First-principles data

Compound  Space group  Method  Result
Hg2ZnS2Se  I-4m2  PET-OMAD-S (machine-learned potential)  shear modulus (VRH average) 17.25 GPa; VRH Young's modulus 47.23 GPa; stiffness matrix element C11 90.86 GPa; stiffness matrix element C12 35.07 GPa; stiffness matrix element C13 53.40 GPa; stiffness matrix element C33 77.42 GPa
In2Ag9Sb  P2/m  MACE-MPA-0 (machine-learned potential)  shear modulus (VRH average) 17.46 GPa; VRH Young's modulus 48.38 GPa; ν (Hill average) 0.386; longitudinal wave velocity of the polycrystalline aggregate 3.153 km/s; S-wave velocity of the polycrystalline material 1.359 km/s; Debye temperature from elastic wave velocities 170.2 K